Formula; Symmetry; System; Functional; Result
Li3As; Pm-3n; on the lattice of Li3P; HSE06; calculated direct band gap 1.491 eV
TiNbCN; P4/mmm; -; LDA; formation energy from the elements -1.35 eV/atom
BiIn₂P; I4̄2d, #122; -; MACE-MPA-0 (machine-learned potential); formation energy from the elements -0.08 eV/atom
BrCdCl₅Fr₂Mn; Cm, #8; -; PBEsol; me* 3.15 m_e